{"formula": "InGaAlAs3", "sg": "Cc", "xc": "GW (G₀W₀@HSE06)", "calculated band-gap energy [eV]": 1.66}
{"formula": "VNbC2", "sg": "R-3m", "xc": "AM05", "calculated band-gap energy [eV]": 0.00}
{"formula": "BeMg4S3Te2", "sg": "R3m", "xc": "sX-LDA", "calculated minimum vertical band gap [eV]": 1.500}
{"formula": "wurtzite BeO", "experiment": "thermal conductivity = 220 W/(m K), thermal conductivity = 370 W/(m K) (bromellite, in the basal plane), thermal conductivity = 2.2 W/(cm K) (ceramic, 99.5% BeO)", "xc": "PET-OMAD-S+D3(BJ) (machine-learned potential)", "average κL at 300 K [W/(m K)]": 373.5, "κL (⊥ c, 300 K) [W/(m K)]": 374.9, "lattice thermal conductivity parallel to c (300 K) [W/(m K)]": 370.9, "mean κ_lat of the monoisotopic crystal at T = 300 K [W/(m K)]": 381.1}
{"formula": "ceria (CeO2)", "sg": "Fm-3m", "experiment": "formation enthalpy = -1088.7 kJ/mol (cerianite, 298.15 K)", "xc": "DFT-PBEsol", "E_form [eV per atom]": -3.50}
{"formula": "In2GaAl3As6", "sg": "P3m1", "xc": "DFT (r2SCAN)", "atomic volume [Å^3/atom]": 24.7}
{"formula": "RbMgTlF4", "sg": "I4mm", "case": "+1.2% biaxial strain in the (001) plane", "xc": "DFT-PBEsol", "remark": "without LO-TO splitting", "ω_max(Γ) [cm-1]": 437}
{"formula": "Co4SbAs3S4", "sg": "P1", "xc": "DFT-PBEsol", "E_form [eV per atom]": -0.53}
{"formula": "AuAg4Sn", "sg": "C2/m", "xc": "DFT (r2SCAN)", "min. optical phonon freq. at Γ (imag. as negative) [cm-1]": 51.58}
{"formula": "Bi2Te3-type In2Te3", "case": "uniaxial [0001] strain of -1.2%", "experiment": "In2Te3 (tetradymite type, R-3m): a = 4.27, c = 29.65 Å (high-pressure phase); unstrained In2Te3 (sphalerite, F-43m): density = 5.8 g/cm³ (high-temperature form)", "xc": "r²SCAN+D3(BJ)", "unit-cell edge length a [angstrom]": 4.276, "lattice constant c [angstrom]": 29.06, "ρ [g/cm³]": 6.632, "average nearest-neighbor distance [angstrom]": 2.931, "shortest In–neighbor distance in the first coordination shell [angstrom]": 2.879, "longest In–neighbour distance in the first coordination sphere [angstrom]": 3.141}
{"formula": "LuScTi2O7", "sg": "C2", "xc": "AM05", "calculated band-gap energy [eV]": 3.68}
{"formula": "Ti5Re3", "sg": "P4/mmm", "xc": "PET-MAD-S 1.6 (machine-learned potential)", "min. optical phonon freq. at Γ (imag. as negative) [cm-1]": 58.57}